Computed values

DFT (r2SCAN) run on rhombohedral CuPd3Ni4 (R-3m) finished: N(E) within ~0.4 eV of EF = 0.781 states/eV per atom, electron spin polarization in an energy window around EF = -59.65 %, maximum zone-centre phonon frequency ω_max of the modelled cell = 294.9 cm-1, highest spin magnetic moment among all atomic sites = 0.928 μB, excess enthalpy over a mechanical mixture of R-3m PdNi and R-3m CuNi = 13.55 meV atom⁻¹